According to r2SCAN meta-GGA, Co on Al's site in zinc-blende AlP (space group F-43m) (charge -1, 3 unpaired electrons) has a Co off-site displacement Δr of 0.00 angstrom.
At the r2SCAN meta-GGA level, the Co_Ga defect in zinc-blende GaAs (space group F-43m) (defect charge -1, spin magnetic moment 3 μB) shows a Co off-site displacement Δr of 0.01 angstrom.